Computed values

## clean Ru(0001) surface, tetrakis(dimethylamido)hafnium adsorbed on a full inhibitor layer of benzenethiol (bound by PhSH → C6H5S* + ½ H2; 1.9 per nm²), 1.57 nm² supercell
r2SCAN+rVV10 results
remark: not checked against measurements
energy change on adsorption of the intact molecule (negative if bound): -0.90 eV

## clean TiN(100) surface, H2 adsorbed on a full inhibitor layer of octylphosphonic acid (bound by OctPO3H2 → PC8H18O3* + ½ H2; 5.0 per nm²), 1.78 nm² supercell
rev-vdW-DF2//r2SCAN+rVV10 results
remark: r2SCAN+rVV10 missed its lab check on layers' densities and losses
energy change on adsorption of the intact molecule (negative if bound): -0.07 eV